DFT results

Calculations on LaSn2Sb2 (space group Cmcm) with r²SCAN+rVV10 yield a density of states at the Fermi level of 0.32 per eV per atom.
With r²SCAN+rVV10, we obtain for IrVSe4 (space group Cm) a density of states at the Fermi level of 0.065 per eV per atom.
With r²SCAN+rVV10, we obtain for CsCuAmS3 (space group Cmcm) a density of states at the Fermi level of 0.41 per eV per atom.
Calculations on Ca6GaGe2 (space group Immm) with r²SCAN yield a density of states at the Fermi level of 0.50 per eV per atom.
With r²SCAN, we obtain for Ba2Au7Ga (space group P-4m2) a density of states at the Fermi level of 0.31 per eV per atom.
With r²SCAN, we obtain for Rh2TaGe (space group I4/mmm) a density of states at the Fermi level of 0.52 per eV per atom.
With r²SCAN, we obtain for HoAu3 (space group Pmmn) a density of states at the Fermi level of 0.32 per eV per atom.
With r²SCAN+rVV10, we obtain for K2U2TiSe6 (space group C2/m) a density of states at the Fermi level of 0.23 per eV per atom.
With r²SCAN, we obtain for Sr2ScPt3As4 (space group P-4m2) a density of states at the Fermi level of 0.29 per eV per atom.
Calculations on ScZr3Zn6 (space group P21/m) with r²SCAN yield a density of states at the Fermi level of 0.53 per eV per atom.
With r²SCAN, we obtain for La9B3C6Br5 (space group Pmmn) a density of states at the Fermi level of 0.38 per eV per atom.
With r²SCAN, we obtain for WNi4Ru (space group F-43m) a density of states at the Fermi level of 0.46 per eV per atom.